Ba1 S3 V1 in P6₃/mmc, no. 194, +3% [0001]/[1-100] shear strain / SevenNet-l3i5 (machine-learned potential) / E_strained − E_unstrained 0.047 meV atom⁻¹ / shear component of the stress tensor 0.031 GPa
Mo1 O2, two-dimensional (2D) nanosheet, ε_biax = +2% in plane / RPBE / E_strained − E_unstrained 16.41 meV atom⁻¹ / average in-plane stress (tensile positive) 5.574 N/m
Y2NiAlO6 in R-3, +1% biaxial strain in the (0001) plane / SevenNet-0 (machine-learned potential) / E_strained − E_unstrained 1.894 meV atom⁻¹ / mean in-plane normal stress in the tension-positive convention 2.810 GPa
Hf3 S10 Zr2 in P-3m1, no. 164, +1.5% [1-100]/[11-20] shear strain / PBE+D3(BJ) / E_strained − E_unstrained 0.875 meV atom⁻¹ / shear component of the stress tensor 0.870 GPa
Lu1 O3 Y1 in P3m1, no. 156, (0001)-plane biaxial strain: +1.2% / GGA-PBE / E_strained − E_unstrained 3.199 meV atom⁻¹ / mean in-plane normal stress in the tension-positive convention 3.365 GPa
ilmenite CdSnO3 in R-3, +4.5% biaxial strain in the (11-20) plane / PET-MAD-S 1.6 (machine-learned potential) / E_strained − E_unstrained 32.48 meV atom⁻¹ / mean in-plane normal stress in the tension-positive convention 8.427 GPa
In8 S3 Se5 in P3m1, no. 156, +1.5% [1-100]/[11-20] shear strain / MACE-MPA-0+D3(BJ) (machine-learned potential) / E_strained − E_unstrained 0.443 meV atom⁻¹ / shear component of the stress tensor 0.326 GPa
S8 Sn1 Ti1 Zr2 in C2/m, no. 12, (100)-plane biaxial strain: +0.8% / PET-MAD-S 1.6 (machine-learned potential) / E_strained − E_unstrained 0.655 meV atom⁻¹ / mean in-plane normal stress in the tension-positive convention 0.577 GPa
Mo4 S1 Se3 Te4 in P3m1, no. 156, (0001)-plane biaxial strain: +0.8% / LDA / E_strained − E_unstrained 1.733 meV atom⁻¹ / mean in-plane normal stress in the tension-positive convention 1.577 GPa
Pb1 S5 Sn4 in I4/mmm, no. 139, +1% uniaxial strain parallel to [110] / LDA / E_strained − E_unstrained 1.250 meV atom⁻¹ / uniaxial stress (tension positive) 1.592 GPa
O2 Th1 in Fm-3m, no. 225, (001)-plane biaxial strain: -2% / GGA-PBEsol / E_strained − E_unstrained 15.54 meV atom⁻¹ / mean in-plane normal stress in the tension-positive convention -8.594 GPa
Co7 Mn1 in Cmm2, no. 35, +3% uniaxial strain parallel to [100] / MEAM (force field) / E_strained − E_unstrained 6.250 meV atom⁻¹ / uniaxial stress (tension positive) 5.821 GPa
rhombohedral BaTiO₃, +3% uniaxial strain parallel to [0001] / SevenNet-0 (machine-learned potential) / E_strained − E_unstrained 6.139 meV atom⁻¹ / uniaxial stress (tension positive) 4.670 GPa
Cd1 Mg1 O4 Zn2 in P3m1, no. 156, (11-20)-plane biaxial strain: -1% / MACE-MPA-0 (machine-learned potential) / E_strained − E_unstrained 1.287 meV atom⁻¹ / mean in-plane normal stress in the tension-positive convention -1.518 GPa
As1 Cl1 O4 Y4 in P2/m, no. 10, +0.5% uniaxial strain parallel to [010] / GGA-PBE / E_strained − E_unstrained 0.162 meV atom⁻¹ / uniaxial stress (tension positive) 0.667 GPa
Ge2 S1 Se3 Sn2 in R-3m, no. 166, (0001)-plane biaxial strain: +1.6% / GGA-PBEsol / E_strained − E_unstrained 3.146 meV atom⁻¹ / mean in-plane normal stress in the tension-positive convention 1.420 GPa
SnSi3 in P-3m1, -0.5% biaxial strain in the (10-10) plane / GGA-PBEsol / E_strained − E_unstrained 0.503 meV atom⁻¹ / mean in-plane normal stress in the tension-positive convention -0.764 GPa
AuAg2Bi2 in Cmce, -1.2% biaxial strain in the (100) plane / PET-OMAD-S (machine-learned potential) / E_strained − E_unstrained 2.587 meV atom⁻¹ / mean in-plane normal stress in the tension-positive convention -1.632 GPa
δ′-Ti₂N in I4₁/amd, no. 141, (001)-plane biaxial strain: +3% / GFN1-xTB (tight binding) / E_strained − E_unstrained 11.87 meV atom⁻¹ / mean in-plane normal stress in the tension-positive convention 4.803 GPa
InS in I4/mcm, +1.5% uniaxial strain along [001] / GGA-PBE / E_strained − E_unstrained 1.292 meV atom⁻¹ / uniaxial stress (tension positive) 1.133 GPa
Hf1 Pt1 S4 in P2/m, no. 10, (100)-plane biaxial strain: -3.6% / rev-vdW-DF2 (remark: doubtful) / E_strained − E_unstrained 25.89 meV atom⁻¹
wurtzite ZnO in P63mc, -1.6% uniaxial strain along [1-100] / GGA-PBE / E_strained − E_unstrained 1.164 meV atom⁻¹ / uniaxial stress (tension positive) -1.841 GPa
C1 Ge1 Pb2 in P-4m2, no. 115, +2.25% [001]/[100] shear strain / PET-OMat-S (machine-learned potential) / E_strained − E_unstrained 1.066 meV atom⁻¹ / shear component of the stress tensor 0.588 GPa
Ga1 In2 N3 in P3m1, no. 156, (0001)-plane biaxial strain: -1.5% / GGA-PBEsol / E_strained − E_unstrained 5.800 meV atom⁻¹ / mean in-plane normal stress in the tension-positive convention -4.313 GPa
Nb1 O4 Sc1 in Cmmm, no. 65, +3% [010] uniaxial strain, lateral dimensions fixed / PET-OMat-S (machine-learned potential) / E_strained − E_unstrained 8.291 meV atom⁻¹ / uniaxial stress (tension positive) 6.787 GPa
As4 Cd1 In4 S1 in R3m, no. 160, +1.5% (10-10) biaxial strain, out-of-plane dimension fixed / r²SCAN / E_strained − E_unstrained 4.961 meV atom⁻¹ / mean in-plane normal stress in the tension-positive convention 1.902 GPa
S1 Se1 Zn2 in P3m1, no. 156, +2% [11-20] uniaxial strain, lateral dimensions fixed / r2SCAN+D3(BJ)-ATM / E_strained − E_unstrained 2.990 meV atom⁻¹ / uniaxial stress (tension positive) 2.257 GPa
stannite-type Cu₂HgGeS₄, +2.25% uniaxial strain parallel to [110] / r²SCAN / E_strained − E_unstrained 2.603 meV atom⁻¹ / uniaxial stress (tension positive) 1.910 GPa
S4 Se2 Sn2 Ti1 in P3m1, no. 156, +6.75% [1-100]/[0001] shear strain / PET-MAD-S 1.6+D3(BJ) (machine-learned potential) / E_strained − E_unstrained 3.593 meV atom⁻¹ / shear component of the stress tensor 0.795 GPa
C in Fd-3m, no. 227, (111)-plane biaxial strain: -1% / non-SCC DFTB (tight binding) / E_strained − E_unstrained 4.994 meV atom⁻¹ / mean in-plane normal stress in the tension-positive convention -14.44 GPa
Mo1 S4 W1 in P-6m2, no. 187, (0001)-plane biaxial strain: +1% / PBE+D3(BJ) / E_strained − E_unstrained 2.851 meV atom⁻¹ / mean in-plane normal stress in the tension-positive convention 2.817 GPa
Fe5 Ni2 Pt3 in P4/mmm, no. 123, -4.5% (100) biaxial strain, out-of-plane dimension fixed / SevenNet-0 (machine-learned potential) / E_strained − E_unstrained 81.46 meV atom⁻¹ / mean in-plane normal stress in the tension-positive convention -25.34 GPa